DFT results

PET-OMat-S (machine-learned potential) gives AlTa2V3 (P4/mmm, #123) a Voigt–Reuss–Hill shear modulus of 57.09 GPa, a polycrystalline Young's modulus (Hill) of 153.1 GPa, an elastic stiffness c11 of 224.7 GPa, an elastic stiffness c12 of 144.6 GPa, an elastic stiffness c13 of 115.5 GPa and an elastic stiffness c33 of 245.4 GPa.
MACE-MPA-0 (machine-learned potential) predicts that Sn4Ir3 (R-3m, #166) has a Voigt–Reuss–Hill shear modulus of 41.57 GPa, a polycrystalline Young's modulus (Hill) of 114.1 GPa, an elastic stiffness c11 of 177.7 GPa, an elastic stiffness c12 of 129.2 GPa, an elastic stiffness c13 of 122.8 GPa and an elastic stiffness c33 of 250.1 GPa.
SevenNet-0 (machine-learned potential) gives Bi2CaGeO6 (R3, #146) a Voigt–Reuss–Hill shear modulus of 27.66 GPa, a polycrystalline Young's modulus (Hill) of 74.72 GPa, an elastic stiffness c11 of 150.7 GPa, an elastic stiffness c12 of 106.4 GPa, an elastic stiffness c13 of 42.04 GPa and an elastic stiffness c33 of 106.8 GPa.
DFT-PBEsol predicts that Ba4As2S (Fd-3m, #227) (fixed Ba4P2S cell) has a Voigt–Reuss–Hill shear modulus of 3.48 GPa, a polycrystalline Young's modulus (Hill) of 10.09 GPa, an elastic stiffness c11 of 35.53 GPa, an elastic stiffness c12 of 33.84 GPa and an elastic stiffness c44 of 7.99 GPa.
DFT (r2SCAN) gives Na2LiCoH6 (P-3m1) a Voigt–Reuss–Hill shear modulus of 16.37 GPa, a polycrystalline Young's modulus (Hill) of 39.62 GPa, an elastic stiffness c11 of 60.21 GPa, an elastic stiffness c12 of 11.90 GPa and an elastic stiffness c13 of -3.23 GPa.
MACE-MPA-0 (machine-learned potential) predicts that Cu5Ni2Al (C2/m, #12) has a Voigt–Reuss–Hill shear modulus of 52.03 GPa, a polycrystalline Young's modulus (Hill) of 139.2 GPa, a Poisson's ratio (Voigt–Reuss–Hill average) of 0.338, an isotropic aggregate VP of 5.116 km s⁻¹, a transverse elastic wave velocity in the polycrystal of 2.533 km s⁻¹ and a θD from elastic constants of 371.5 K.
r2SCAN+D3(BJ) predicts that GaSCl (R3m) (on the lattice of AlSCl) has a Voigt–Reuss–Hill shear modulus of 16.90 GPa, a polycrystalline Young's modulus (Hill) of 43.12 GPa, an elastic stiffness c11 of 99.56 GPa, an elastic stiffness c12 of 29.70 GPa and an elastic stiffness c13 of 8.37 GPa.
PET-OMat-S (machine-learned potential) gives NiCo3Ru (R3m, #160) a Voigt–Reuss–Hill shear modulus of 104.2 GPa, a polycrystalline Young's modulus (Hill) of 265.9 GPa, an elastic stiffness c11 of 375.7 GPa, an elastic stiffness c12 of 140.9 GPa, an elastic stiffness c13 of 95.75 GPa and an elastic stiffness c33 of 370.4 GPa.